Cr on Ga's site in InGaZnO4 [P2/m] (Ga and Zn ordered in rows, charge 0, spin 3/2, about Cs symmetry, nucleus: Zn with 4 O at 1.98 to 2.01 Å, 3.35 Å from the atom with the most spin, mean of 2 alike) was studied in DFT-HSE06 (remark: the isotropic part lacks core polarization), where its isotropic ⁶⁷Zn hyperfine coupling a equals 2.83 MHz and its axial ⁶⁷Zn hyperfine coupling b (A∥ = a + 2b) equals 0.20 MHz.
An O atom (bonded to 2 In and 1 Zn; to 1 In and 3 Zn without the defect; 2.18 Å from the defect) at an O vacancy (charge +2; the missing O was bonded to 3 In; nearest metals In at 2.1 Å, In at 2.3 Å, In at 2.9 Å, Zn at 2.9 Å and Zn at 3.1 Å) in amorphous In-Zn mixed oxide with a molar In-to-Zn ratio of 1:5 was studied in DFT-r2SCAN (remark: such values missed their lab check; a learned potential made the glass; includes a lasting rearrangement of the glass), where its quadrupole coupling C_Q of ¹⁷O equals 5.26 MHz and its field-gradient asymmetry η equals 0.15.
Within PBE0-D3(BJ)/SMD//B3LYP-D4, the aqueous oxidation of the Si-Si bond of Si(GeH3)2(OH)-SiH3 (a cluster model of SiGe) by HO2⁻ (explicit solvation by 3 extra waters, 1 molar etchant, oxidation in more than one elementary step) (remark: this method missed its lab check) is found to have a Gibbs energy of the reactant complex relative to the separated reactants (25 °C) of -20.5 kJ/mol, a Gibbs energy of the first transition state relative to the separated reactants (Si-O forms, 25 °C) of 26.0 kJ/mol, a Gibbs energy of the intermediate relative to the separated reactants (adduct, 25 °C) of 3.5 kJ/mol, a Gibbs energy of the second transition state relative to the separated reactants (Si-O forms, Si-Si breaks, O-O breaks and 2 H transfers, 25 °C) of 23.4 kJ/mol and a Gibbs energy of the product complex relative to the separated reactants (25 °C) of -510.4 kJ/mol.
Within scalar-relativistic r²SCAN, a free pair of neutral indium and osmium atoms (unrestricted formalism, lowest electronic state obtained) (remark: spin-contaminated, so the true ground state's may differ) is found to have a net number of unpaired spins (0.45 Å apart) of 1 and a net number of unpaired spins (1.6 Å apart) of 1.
the aqueous equilibrium H2P2O7²⁻ ⇌ HP2O7³⁻ + H⁺ (ligand, in any protonation state: pyrophosphate) was studied in LC-ωPBE-D3(BJ)/SMD//B3LYP-D4 with no outer waters and a literature proton hydration energy (remark: the same calculation in ωB97M-V/SMD missed its lab check; the method's mean absolute error on like measurements is 3.8 log units), where its pKa at 25 °C equals 12.5.
An O atom (bonded to 3 In and 1 Zn; 3.49 Å from the defect) at an O vacancy (charge 0; the missing O was bonded to 3 In and 1 Zn; nearest metals In at 2.0 Å, In at 2.4 Å, Zn at 2.6 Å, In at 2.8 Å and Zn at 3.4 Å) in amorphous In-Zn mixed oxide with a molar In-to-Zn ratio of 1:1 was studied in LAK on r²SCAN geometries (remark: such values missed their lab check; a learned potential made the glass), where its quadrupole coupling C_Q of ¹⁷O equals -2.88 MHz.
a (-201)-oriented freestanding β-Ga2O3 (C2/m) film 6 cation layers thick (indexed with a = 12.2 Å, b = 3.0 Å, c = 5.8 Å, clean slab biaxially strained by -2%) was studied in one-shot HSE06 on r²SCAN+rVV10 orbitals and geometries (remark: not checked against measurements; the k-mesh can miss a band edge), where its electron affinity (from the bulk band edge, mean of both faces) equals 4.97 eV.
Within ωB97M-V//ωB97X-D3(BJ), the gas-phase dissociative ionization e⁻ + AuF2 → AuF + F⁺ + 2 e⁻ (remark: not checked against measurements; includes a large, rough spin-orbit shift) is found to have a thermochemical threshold energy at 0 K of 20.41 eV.
Within rev-vdW-DF2, solid In2(C4H10N2O2)(Me)4 (C4H10N2O2 has SMILES CN([O-])CCN(C)[O-]) (molecular crystal, space group Pbcn, 4 formula units per primitive cell, hypothetical packing copied from the Ga analogue) (remark: the real compound may be bridged, and far less volatile) is found to have a shortest intermolecular In-C contact of 4.08 Å.
an excess La atom in non-crystalline InGaZnO4 (Fermi level in the centre of the gap) was studied in r²SCAN+rVV10 on r²SCAN geometries (remark: not checked against measurements; a learned potential made the glass), where its most stable charge state equals 3 e.
Hf(NEtMe)4 adsorbed on a free monolayer of WSe2 (non-dissociative adsorption, θ = 0.66 nm⁻²) was studied in RPBE-D3//r²SCAN+rVV10 (remark: not checked against measurements), where its adsorption energy (negative if bound) equals -1.04 eV.
polar Pca21 ZrO2 containing 6.25 Y atoms per 100 cation sites and 1.56 compensating vacancies per 100 O sites (dopants successively filling adjacent cation sheets normal to [001]) (no applied stress, Zr30Y2O63 supercell, polarization reversed uniformly by way of the tetragonal phase) was studied in r²SCAN+rVV10 (remark: not checked against measurements), where its switching barrier equals 20.6 meV per formula unit and its energy of the reversed state relative to the start, with the dopants left in place equals 7.2 meV per formula unit.
H_C in cubic carbon [Fd-3m] (charge state -1, 2 unpaired electrons, off-center H, free-carrier scattering neglected, defect concentration 1 × 10²⁰ cm⁻³) was studied in HSE06 (partly with r²SCAN force constants) + T-matrix and Boltzmann transport (remark: the same calculation in r2SCAN missed its lab check on dopants that give free carriers; leaves out scattering by the defect's spin or reorientation; from a small supercell, whose images affect the defect strongly), where its mean phonon-defect scattering rate (4 THz) equals 0.34 ns⁻¹, its mean phonon-defect scattering rate (6 THz) equals 1.8 ns⁻¹, its mean phonon-defect scattering rate (8 THz) equals 6.2 ns⁻¹, its mean phonon-defect scattering rate (12 THz) equals 44 ns⁻¹, its mean phonon-defect scattering rate (16 THz) equals 150 ns⁻¹ and its mean phonon-defect scattering rate (24 THz) equals 110 ns⁻¹.
O_i in hexagonal lanthanum sesquioxide (charge-state-specific ground-state geometry) was studied in DD-r²SCAN (remark: not checked against measurements), where its transition level above valence band (0/-2) equals 2.64 eV, its pressure coefficient of the transition level's height above the valence band (0/-2) equals -16 meV/GPa and its pressure coefficient of the transition level's depth below the conduction band (0/-2) equals 19 meV/GPa.
Within HSE06 on r²SCAN geometries, an O atom (bonded to 3 In; 2.85 Å from the defect) at an O vacancy (charge +2; the missing O was bonded to 2 In, 1 Ga and 1 Zn; nearest metals Zn at 2.1 Å, In at 2.5 Å, In at 2.5 Å, Ga at 2.7 Å and In at 3.5 Å) in a-InGaZnO (In:Ga:Zn = 3:1:1) (remark: such values missed their lab check; a learned potential made the glass; includes a lasting rearrangement of the glass) is found to have a quadrupole coupling C_Q of ¹⁷O of 6.37 MHz.
Within rev-vdW-DF2//r²SCAN+rVV10, the reaction [C4H9S]* + MoCl5 → Cl* + [C4H9S]MoCl4 at a full inhibitor layer of butanethiol (bound by BuSH → C4H9S* + ½ H2; 5.7 per nm²) on bare Ru(0001) (1.57 nm² cell) (remark: not checked against measurements; the separated products may be too high) is found to have a reaction energy (from the separated reactants to the separated products) of 0.59 eV.
Within a collision-limit estimate on ωB97M(2)//PBE0-D3(BJ), the gas-phase reaction SnMe3(GeH3) → SnMe3 + GeH3 (remark: not checked against measurements) is found to have a log10 of an upper bound on the high-pressure rate constant in s⁻¹ (200 °C) of -12.2, a log10 of an upper bound on the high-pressure rate constant in s⁻¹ (300 °C) of -6.9 and a log10 of an upper bound on the high-pressure rate constant in s⁻¹ (400 °C) of -3.2.
Within HSE06 ΔSCF, an Al atom (bonded to 4 O at 1.71 to 1.78 Å; 0.2 Å into the amorphous Al2O3 from the interface) in a stack of all-amorphous ZrO2-on-Al2O3 stack (remark: atoms' shifts narrowly missed their lab check; one small model of the interface; the frozen core made Al's shifts 12% off in test molecules) is found to have a core-level Al 2p binding-energy shift (relative to the mean line inside the amorphous Al2O3) of -0.59 eV.
Within ωB97M-V//ωB97X-D3(BJ), the reactant complex of the gas-phase ligand exchange Ni(tmeda)Cl2 + BH3 → NiH(tmeda)Cl + BH2Cl (triplet; tmeda: tetramethylethylenediamine) (remark: not checked against measurements) is found to have an enthalpy at 298 K relative to the separated reactants of -59.4 kJ/mol.
the gas-phase dissociative electron attachment e⁻ + AlMe(NEt2) → Al(NEt2) + CH3⁻ was studied in r²SCAN-D4//ωB97X-D3(BJ) (remark: not checked against measurements), where its thermochemical threshold energy at 0 K equals 1.89 eV.
carbon as an interstitial impurity at the asymmetric 35.4° Σ27 boundary (1 -4 1)∥(-11 -4 5) of bcc molybdenum (MLFF-screened site, rank 28 out of 67 counting from the most stable, areal solute concentration 0.79 atoms/nm²) was studied in RPBE (remark: not checked against measurements), where its segregation energy from its most stable site in bulk Mo (negative if bound) equals -1.04 eV.
Ru_i in 4H-carborundum (lowest-energy state along the hop path) was studied in DFT-PBEsol (remark: a rival form or path lies close; not checked against measurements), where its relaxation volume (charge 0) equals 18.4 Å³.
Within DFT-HSE06, F_i–H_i in monoclinic zirconium(IV) oxide [P2_1/c] (charge -1, spin 1/2, about C1 symmetry, nucleus: Zr with 7 O at 2.06 to 2.28 Å, 3.34 Å from the atom with the most spin) (remark: this charge is never the stable one) is found to have a net spin on the atom (in its Voronoi cell) of 0.035 electrons, a net s spin on the atom (in its PAW sphere) of 0.003 electrons and a net d spin on the atom (in its PAW sphere) of 0.023 electrons.
A Cl atom (bonded to 3 Cu of the surface; one of 3 alike) of the adsorbed product of the step MoCl3* → MoCl2* + Cl* (earlier: MoCl5 dissociates at its bond to Cl, then the fragment gives Cl to the face) on clean Cu(111) surface (surface coverage 1.14 nm⁻²) was studied in r²SCAN ΔSCF on r²SCAN+rVV10 geometries (remark: its lab check passed, but had no case like this; the product may have lower forms), where its core-level Cl 2p3/2 binding energy (from the Fermi level, calibrated to one measured line) equals 198.30 eV.
Tricarbonyl(trimethylenemethane)ruthenium adsorbed on a full inhibitor layer of aniline (bound by aniline + OH* → C6H6N* + H2O; 4.2 per nm²) on Cu2O(100) with 5.6 bridging OH per nm² (a model of copper's native oxide) (1.43 nm² cell, gas at 10 Pa) was studied in transition-state theory on HSE06-D3(BJ)//r²SCAN+rVV10 (remark: not checked against measurements; with estimated vibrations), where its log10 of the equilibrium fractional coverage by the intact molecule, ignoring reactions (250 °C) equals -9.3.
Within ωB97M-V//ωB97X-D3(BJ), gaseous NbH (name: niobium monohydride) (remark: not checked against measurements; a ground state's spin is unsure) is found to have an adiabatic electron affinity of 0.72 eV and an anion vertical detachment energy of 0.72 eV.
Within r²SCAN+rVV10, the etch step *WF3 + *F → WF4(g) (the W is an adatom, and takes F from the terrace) on W(110) with a terrace F coverage of 8.0 nm⁻² (1.13 nm² surface cell) (remark: not checked against measurements) is found to have a reaction energy (to the adsorbed products, before desorption) of 0.15 eV.
the gas-phase electron-impact dissociative ionization GeH(SiH3) + e⁻ → SiH3⁺ + GeH + 2e⁻ was studied in r²SCAN-D4//ωB97X-D3(BJ) (remark: not checked against measurements), where its thermochemical threshold energy at 0 K equals 10.65 eV.
Na_Si in orthorhombic nickel monosilicide [Pnma] (element-rich limits at μ_i = μ_i(pure element) or where a vacancy formation energy reaches zero, other compounds neglected) was studied in PBEsol on r²SCAN geometries (remark: not checked against measurements), where its solution energy (Ni-rich, Na from bulk Na) equals 1.29 eV and its solution energy (Si-rich, Na from bulk Na) equals 2.47 eV.
Within ωB97X-D3(BJ), SiH4 + OH → SiH3 + H2O (abstraction, gas phase) is found to have a reaction entropy at 298 K and 1 bar of 17.5 J/(mol K) and a zero-point contribution to the reaction enthalpy of 7.1 kJ/mol.
rock-salt tin monophosphide was studied in r²SCAN+SOC (remark: not checked against measurements), where its product ρλ of resistivity and mean free path (constant mean free path) equals 9.18 ×10⁻¹⁶ Ω m².
The reaction [C4H10O3Si]H* + HfCp(NMe2)3 → [C4H10O3Si]Hf(C5H5)(NMe2)2* + HNMe2 (HfCp(NMe2)3 = (cyclopentadienyl)tris(dimethylamido)hafnium) at a full inhibitor layer of butyltrihydroxysilane (bound by Si(nBu)(OH)3 + NH2* → SiC4H11O3* + NH3; 3.4 per nm²), less one molecule per cell, on amorphous Si3N4 with 4.3 NH2 and 4.3 NH per nm² (1.16 nm² cell) was studied in r²SCAN+rVV10 (remark: one patch of a glass that a learned potential made; the reference layer relaxed to a lower form; the slab has a lower form), where its reacting H-N distance at the transition state equals 1.35 Å, its reacting Hf-O distance at the transition state equals 3.33 Å, its reacting O-H distance at the transition state equals 1.14 Å and its reacting Hf-N distance at the transition state equals 2.16 Å.